DFT results

Formula	Method	Remark	Result
TaN-terminated Ta2N(10−11) (ε-Fe2N type) with a Ba(110) overlayer	r2SCAN+rVV10	-	work of separation 1.71 J/m²; work of adhesion (at most twice the metal's surface energy) 0.80 J/m²; contact angle 0 degrees; spacing 2.01 Å
P-4m2 InGaAs2(100) [zincblende (110)] on F-43m ZnTe(110)	r2SCAN+rVV10 with dielectric-dependent hybrid r2SCAN band edges	not checked against measurements	valence offset (film less substrate) 0.28 eV; conduction offset (film less substrate) -1.43 eV